First-principles data

Task: estimate the optPBE-vdW result for monoclinic Hf$_2$Zr$_2$S$_5$Te$_3$ in Pm, #6.
Answer: near-Fermi-level density of states (DOS, window half-width ≈ 0.4 eV) 0.180 states/eV per atom

Task: estimate the HSE06 result for monoclinic In$_2$Ga$_2$PSbN$_2$ in Pm, #6.
Answer: near-Fermi-level density of states (DOS, window half-width ≈ 0.4 eV) 0.060 states/eV per atom

Task: estimate the MS-PBEl result for hexagonal BaPtSn in P$\bar{6}$m2, #187.
Answer: near-Fermi-level density of states (DOS, window half-width ≈ 0.4 eV) 0.807 states/eV per atom

Task: estimate the r2SCAN result for Ga7NSb6 in I-4m2 (on the lattice of Ga7NAs6).
Answer: near-Fermi-level density of states (DOS, window half-width ≈ 0.4 eV) 0.083 states/eV per atom

Task: estimate the N12 result for triclinic Si$_6$CSn$_4$Ge in P1, #1.
Answer: near-Fermi-level density of states (DOS, window half-width ≈ 0.4 eV) 0.081 states/eV per atom

Q: What does AM05 give for monoclinic Sr$_4$RuN$_4$ in C2/c, #15?
A: The near-Fermi-level density of states (DOS, window half-width ≈ 0.4 eV) is 0.469 states/eV per atom.

Task: estimate the HSE12 result for monoclinic BaSr$_2$Cu$_3$O$_6$ in C2/m, #12.
Answer: near-Fermi-level density of states (DOS, window half-width ≈ 0.4 eV) 0.137 states/eV per atom and formation energy referenced to the P4/mmm phases of SrCuO$_2$ and BaCuO$_2$ 13.63 meV per atom

Task: estimate the PBEsol+SOC result for L21 YAg$_2$In.
Answer: near-Fermi-level density of states (DOS, window half-width ≈ 0.4 eV) 0.361 states/eV per atom

Q: What does MS-PBEl give for cubic CdSn$_3$Se$_4$ in Pm$\bar{3}$m, #221?
A: The near-Fermi-level density of states (DOS, window half-width ≈ 0.4 eV) is 0.156 states/eV per atom and the formation energy referenced to the Fm$\bar{3}$m phases of CdSe and SnSe is 9.476 meV per atom.

Q: What does mTASK give for rhombohedral Au$_8$OF$_6$ in R$\bar{3}$, #148?
A: The near-Fermi-level density of states (DOS, window half-width ≈ 0.4 eV) is 0.335 states/eV per atom.

Q: What does HSE06 give for trigonal In$_3$Al$_3$P$_5$Bi in P3m1, #156?
A: The near-Fermi-level density of states (DOS, window half-width ≈ 0.4 eV) is 0.102 states/eV per atom.

Task: estimate the r2SCAN result for monoclinic TaMoIr$_{10}$ in C2/m, #12.
Answer: near-Fermi-level density of states (DOS, window half-width ≈ 0.4 eV) 0.628 states/eV per atom, Γ-point frequency of the computational cell's topmost phonon branch 219.8 cm⁻¹ and formation energy referenced to the Cmmm phases of MoIr$_5$ and TaIr$_5$ -0.762 meV per atom

Task: estimate the r2SCAN+D3(BJ)-ATM result for LaScMo10 in I4/mmm.
Answer: near-Fermi-level density of states (DOS, window half-width ≈ 0.4 eV) 0.702 states/eV per atom

Q: What does MS-PBEl give for tetragonal TaCr$_2$ in I4$_1$/amd, #141?
A: The near-Fermi-level density of states (DOS, window half-width ≈ 0.4 eV) is 0.965 states/eV per atom.

Q: What does WC give for Ti8LiPtCu2 in C2/m?
A: The near-Fermi-level density of states (DOS, window half-width ≈ 0.4 eV) is 0.810 states/eV per atom.

Task: estimate the HSE12s result for MnZnGe in I4/mmm.
Answer: near-Fermi-level density of states (DOS, window half-width ≈ 0.4 eV) 0.267 states/eV per atom, spin polarization P close to the Fermi level 4.97 % and largest local magnetic moment (spin contribution) 4.333 μB

Q: What does AM05 give for monoclinic CoFe$_3$Cu in P2/m, #10?
A: The near-Fermi-level density of states (DOS, window half-width ≈ 0.4 eV) is 1.145 states/eV per atom, the spin polarization P close to the Fermi level is -20.37 % and the largest local magnetic moment (spin contribution) is 2.396 μB.

Task: estimate the r2SCAN result for monoclinic La$_2$Lu$_2$PSbBi$_2$ in P2/m, #10.
Answer: near-Fermi-level density of states (DOS, window half-width ≈ 0.4 eV) 0.148 states/eV per atom and Γ-point frequency of the computational cell's topmost phonon branch 230.7 cm⁻¹

Task: estimate the WC result for tetragonal CoRhSi$_4$ in I422, #97.
Answer: near-Fermi-level density of states (DOS, window half-width ≈ 0.4 eV) 0.346 states/eV per atom

Task: estimate the LDA result for trigonal Hf$_4$S$_2$Se$_5$Te in P3m1, #156.
Answer: near-Fermi-level density of states (DOS, window half-width ≈ 0.4 eV) 0.186 states/eV per atom

Task: estimate the HSE06 result for θ-Al$_2$Cu in I4/mcm, #140.
Answer: near-Fermi-level density of states (DOS, window half-width ≈ 0.4 eV) 0.290 states/eV per atom

Task: estimate the AM05 result for hexagonal CrB$_2$ in P6$_3$/mmc, #194.
Answer: near-Fermi-level density of states (DOS, window half-width ≈ 0.4 eV) 0.394 states/eV per atom

Q: What does r2SCAN+SOC give for orthorhombic Rh$_2$CuSi in Immm, #71?
A: The near-Fermi-level density of states (DOS, window half-width ≈ 0.4 eV) is 0.427 states/eV per atom.

Task: estimate the MS-PBEl result for trigonal In$_2$BN$_2$As in P3m1, #156.
Answer: near-Fermi-level density of states (DOS, window half-width ≈ 0.4 eV) 0.129 states/eV per atom